First-principles data

Q: What does DFT-r2SCAN give for trigonal Li6AgU2N6 in No. 163?
A: The electric field gradient V_zz at N is 1.80 ×10²¹ V/m², the EFG asymmetry parameter η at the N site is 0.80, the size of the N NMR quadrupolar coupling C_Q is 0.887 MHz and the maximum nitrogen nuclear quadrupole resonance (NQR) frequency is 0.843 MHz.

Q: What does r2SCAN+rVV10 give for orthorhombic Cs3HgBr5 in No. 62?
A: The electric field gradient V_zz at Hg is 9.05 ×10²¹ V/m², the EFG asymmetry parameter η at the Hg site is 0.76, the size of the Hg NMR quadrupolar coupling C_Q is 84.7 MHz and the maximum mercury nuclear quadrupole resonance (NQR) frequency is 46.3 MHz.

Q: What does DFT-r2SCAN give for Hf2TaIr in P4/mmm?
A: The electric field gradient V_zz at Ir is -18.9 ×10²¹ V/m², the EFG asymmetry parameter η at the Ir site is 0.00, the size of the Ir NMR quadrupolar coupling C_Q is 372 MHz and the maximum iridium nuclear quadrupole resonance (NQR) frequency is 186 MHz.

Task: estimate the DFT-r2SCAN result for orthorhombic WFe5Pt6 in No. 65.
Answer: electric field gradient V_zz at W -2.08 ×10²¹ V/m² and EFG asymmetry parameter η at the W site 0.61

Task: estimate the DFT-r2SCAN result for orthorhombic Mg5Au2 in No. 72.
Answer: electric field gradient V_zz at Au -6.88 ×10²¹ V/m², EFG asymmetry parameter η at the Au site 0.05, size of the Au NMR quadrupolar coupling C_Q 91.0 MHz and maximum gold nuclear quadrupole resonance (NQR) frequency 45.5 MHz

Q: What does DFT-r2SCAN give for ZrTi2Au6 in C2/m?
A: The electric field gradient V_zz at Ti is 1.58 ×10²¹ V/m².

Q: What does DFT-r2SCAN give for tetragonal BaIrSnGe in No. 129?
A: The electric field gradient V_zz at Ir is 13.5 ×10²¹ V/m² and the EFG asymmetry parameter η at the Ir site is 0.00.

Task: estimate the r2SCAN+U+rVV10 result for HgMn3Cl8 in R-3m.
Answer: electric field gradient V_zz at Hg 5.14 ×10²¹ V/m², EFG asymmetry parameter η at the Hg site 0.00, size of the Hg NMR quadrupolar coupling C_Q 48.1 MHz and maximum mercury nuclear quadrupole resonance (NQR) frequency 24.1 MHz